First-principles data

Formula & Symmetry & System & Theory & Remark & Result \\
\hline
free-standing (010) slab of monoclinic (P21/c) HfO$_{2}$ with 6 cation layers & - & biaxial strain ε = -3%, bare surfaces & one-shot HSE06 on r²SCAN+rVV10 orbitals and geometries & this method missed its lab check; the k-mesh can miss a band edge & ionisation energy (from the bulk band edge, mean of both faces) 9.20 eV \\
CH$_{3}$CC(ads) → CH$_{2}$CC(ads) + H(ads) on RhAl(110) with mixed Al/Rh termination & - & - & r²SCAN+rVV10//rev-vdW-DF2 & the same calculation in rev-vdW-DF2 missed its lab check & activation barrier from the adsorbed reactant 1.27 eV \\
H-terminated Si(111) (one H per top-layer Si atom) & - & N atom (in F2N; bonded to 2 F, and to Si of the surface) of reacted NF3 (split into F2N (on Si) and F (on Si)), surface concentration Γ = 0.87 nm⁻² & HSE06 ΔSCF on r²SCAN+rVV10 geometries & not checked against measurements; other products may be lower; less sure, as electrons probably drifted into a level that the hole pulls down & core-level N 1s binding-energy shift (relative to N bonded to 3 F in gaseous NF3) -7.72 eV \\
Mo$_{3}$Al & No. 223 & randomly distributed Al vacancies, 48% of Al sites, equivalent to 12.0 per 100 total lattice sites & PBEsol & - & typical distance from Al to the nearest Al 4.13 Å; typical distance from Al to the nearest Mo 2.70 Å; typical distance from Mo to the nearest Mo 2.40 Å \\
one Br atom on free-standing pristine monolayer h-BN & - & - & HSE06-D3(BJ) on r²SCAN+rVV10 geometries & r2SCAN+rVV10 missed the one such barrier measured; bonds of the sheet break open; the atom probably desorbs more easily than it passes; partly strain, at r2SCAN+rVV10's lattice constant & barrier to pass through the sheet from where it lands 10.90 eV \\
gaseous VBr & - & name: vanadium monobromide & binary-encounter-Bethe (BEB) theory on Hartree-Fock orbitals with an ωB97M-V threshold & not checked against measurements; its ionization threshold is unsure; Hartree-Fock's electronic state may differ from DFT's & total electron-impact ionization cross section at 8 eV 0.119 Å²; total electron-impact ionization cross section at 10 eV 0.555 Å²; total electron-impact ionization cross section at 12 eV 1.45 Å²; total electron-impact ionization cross section at 15 eV 3.09 Å²; total electron-impact ionization cross section at 20 eV 5.16 Å²; total electron-impact ionization cross section at 30 eV 7.28 Å² \\
three-pulse thermal ALD process for RuAl with RuH$_{2}$(PF$_{3}$)$_{4}$ first, Al(CH$_{3}$)$_{3}$ second and H$_{2}$ third on Al-terminated RuAl(100) & - & doses: 10 Pa for 2 s then 100 Pa for 10 s then 100 Pa for 10 s, with 5 s purges & a mean-field microkinetic model on r²SCAN+rVV10//rev-vdW-DF2 (worse than guessing on published processes) & this model missed its lab check; growth from the precursor alone may be false; no growth of RuAl, with solid AlP favoured; that may be false, as this functional puts deposition too far uphill; the co-reactant alone keeps depositing its own metal; not yet steady & net Al growth per cycle (300 °C) 0.63 atoms/nm²; net Ru growth per cycle (300 °C) 0.00 atoms/nm² \\
gas-phase dissociative ionization e⁻ + SiH3(OEt) → SiH3 + OEt⁺ (rearranged) + 2 e⁻ & - & - & r²SCAN-D4//ωB97X-D3(BJ) & not checked against measurements & thermochemical threshold energy at 0 K 10.77 eV \\
reaction MoF$_{2}$* + H* → MoF* + HF* on the Mo(110) surface & - & - & RPBE//rev-vdW-DF2 & this method puts whole depositions too far uphill & reaction energy (each species adsorbed separately) 1.61 eV \\
am-InGaZnO$_{4}$ & - & O atom (of a hydroxyl; neighbours Ga at 1.90 Å (which has 4 O), In at 2.29 Å (5 O); H at 0.985 Å; 0.98 Å from the defect) at interstitial H (charge +1; as a hydroxyl; nearest metals Ga at 2.4 Å, Zn at 2.5 Å, In at 2.7 Å, Ga at 2.8 Å and In at 3.1 Å), smeared by 1 eV, energy axis anchored to the peak position measured for ZnO & LAK with a full core hole on r²SCAN geometries & not checked against measurements; a learned potential made the glass & peak cross-section of the O K-edge absorption (1st of 2 peaks) 0.73 Mb; peak cross-section of the O K-edge absorption (2nd of 2 peaks) 1.44 Mb \\
Al$_{3}$Sc (scandium trialuminide) & No. 221 & freestanding (111) thin film (t = 1.42 nm), 6-layer slab at 300 K, current in the [10$\bar{1}$] direction & r2SCAN & not checked against measurements & ballistic conductance per width (Fermi level shifted by -0.2 eV) 8.52 G₀/nm; ballistic conductance per width (Fermi level shifted by -0.1 eV) 7.01 G₀/nm; ballistic conductance per width (Fermi level shifted by +0.1 eV) 7.04 G₀/nm; ballistic conductance per width (Fermi level shifted by +0.2 eV) 6.72 G₀/nm \\
Cl⁺ fragment ion production via e⁻ + GaCl$_{3}$(AsH$_{3}$) → GaCl$_{2}$(AsH$_{3}$) + Cl⁺ + 2e⁻ in the gas phase & - & - & B2GP-PLYP-D3(BJ)//ωB97X-D3(BJ) & not checked against measurements & thermochemical threshold energy at 0 K 17.21 eV \\
dissociation of adsorbed CH$_{2}$CHCHCHO into adsorbed CH$_{2}$CHCHCO and H on Ir(211) & - & - & harmonic transition-state theory on rev-vdW-DF2 & this method missed its lab check on barriers & log10 of the forward rate constant in s⁻¹ (200 °C) 6.0; log10 of the forward rate constant in s⁻¹ (300 °C) 7.2; log10 of the forward rate constant in s⁻¹ (400 °C) 8.1; log10 of the backward rate constant in s⁻¹ (300 °C, per site at unit coverages) 5.6 \\
NiAl & Pm-3m & P trapped at a vacancy of Ni, P next to 8 Al and 6 Ni, including the vacancy's formation, P taken from PH3 with release of H2, removed Ni referred to the pure element & PBEsol on rescaled r²SCAN geometries & not checked against measurements & solution energy (without zero-point energy) 1.89 eV; solution energy (with zero-point energy from r2SCAN) 1.70 eV \\
Cu & Fm-3m & F on Cu's site & LAK + defect scattering theory & another form has nearly the same energy & residual resistivity in the dilute limit 5.23 μΩ cm per at.% \\
Mg-Zr co-doped wurtzite GaN with 8.33% Mg and 8.33% Zr on the cation sites & - & (0001) film, ε$_{xx}$ = ε$_{yy}$ = +2%, single SQS cell (Ga$_{40}$Mg$_{4}$Zr$_{4}$N$_{48}$) & r2SCAN & not checked against measurements & static permittivity perpendicular to c (at fixed strain) 10.84; static permittivity along c (at fixed strain) 13.02 \\
wurtzite gallium mononitride & - & Bi$_{\mathrm{Ga}}$ defect, charge state 0, 1×10²⁰ defects per cm³ & HSE06 (partly with r²SCAN force constants) + T-matrix and Boltzmann transport & the same calculation in r2SCAN missed its lab check & lattice thermal conductivity at 300 K (perpendicular to c) 79.2 W/(m K); lattice thermal conductivity at 300 K (along c) 75.6 W/(m K) \\
Hf adatom on HfSi$_{2}$(001) (C49 structure, Hf/Si termination) & - & without surface reconstruction & RPBE + transition-state theory with r²SCAN vibrations & the same calculation in r2SCAN missed its lab check on pure metals' adatoms; its lowest form is Hf on Si's site plus Si adatom; a lower path may exist; uses lower magnetic states in which it wasn't relaxed; this ideal face wouldn't be stable in equilibrium & log10 of the defect's own diffusion coefficient in cm²/s at 300 °C (along [100]) -12.1; log10 of the surface mass-transport diffusivity δD in cm³/s at 100 °C (along [100], stoichiometric crystal) -50.8; log10 of the surface mass-transport diffusivity δD in cm³/s at 300 °C (along [100], stoichiometric crystal) -36.3; log10 of the surface mass-transport diffusivity δD in cm³/s at 400 °C (along [100], stoichiometric crystal) -32.3 \\
clean Si(001)-(2×1) under +3.0% biaxial strain & - & reaction 2 Sb (top layer) → Sb2(g) + a dimer vacancy (desorption of a group V dimer) at the two atoms of one dimer (bare Sb and bare Sb), A = 2.51 nm² per surface cell & r²SCAN+rVV10 & - & zero-point correction to the reaction energy (to the separated products) -0.06 eV \\
H-covered Si$_{0.5}$Ge$_{0.5}$(001) 2×1 surface, epitaxially strained by −2.0% to match Si & - & reaction GeH4(g) + H* → GeH3* + H2(g) (exchange with a surface group; the molecule's Ge atom gives one of its own H atoms to the leaving group, and takes the surface's) at a surface Si atom, A = 2.36 nm² per surface cell & transition-state theory on HSE06-D3(BJ)//r²SCAN+rVV10 & not checked against measurements; a lower path may exist; one random arrangement of the alloy & log10 of the rate constant of crossing the barrier in s⁻¹ (from the adsorbed state, 800 °C) 3.8 \\
ferroelectric lithium metatantalate & - & As$_{\mathrm{i}}$ defect & r²SCAN with HSE06 band edges & a lower state may be missing; an unsure finite-size correction; the host's gap is unsure; the guest may have taken a host atom's site & transition level above valence band (+5/+3) 2.62 eV; transition level below conduction band (+5/+3) 2.81 eV \\
anatase TiO2 with 1 Zn for Ti and 2 Ta for Ti in 8 formula units & - & lowest arrangement found, stress-free & HSE06 on r²SCAN+rVV10 geometries & the same calculation in r2SCAN+rVV10 missed its lab check; these methods wrongly put other TiO2 phases below rutile & energy relative to the rutile phase -63.8 meV per formula unit \\
AlMe2Cl adsorbed on amorphous Si3N4 with 4.3 F and 4.3 NH per nm² & - & coverage 0.86 per nm², intact & ωB97M-V//r²SCAN+rVV10 & not checked against measurements; one small patch, and a learned potential made the glass; counts from the monomer, though the vapour can be largely dimers; the surface is metastable, as it has a lower form & adsorption energy (negative if bound) -1.32 eV \\
In-Ga-Zn oxide (amorphous, 2:2:1 metal atomic ratio) & - & O atom (bonded to 2 In and 1 Ga; 2.74 Å from the defect) at interstitial H (charge -1; as H on metal; nearest metals Zn at 1.8 Å, In at 1.8 Å, Ga at 2.5 Å, Ga at 3.1 Å and In at 3.2 Å) & r2SCAN & not checked against measurements; a learned potential made the glass; usually not the lowest form at this charge; without the cell's charged background, about 0.2 eV higher per unit of positive charge; with the core hole its sign may differ & initial-state O 1s binding-energy shift (relative to its element's mean in the defect-free film) -0.52 eV; initial-state O 1s binding-energy shift (relative to the same atom without the defect) -0.28 eV \\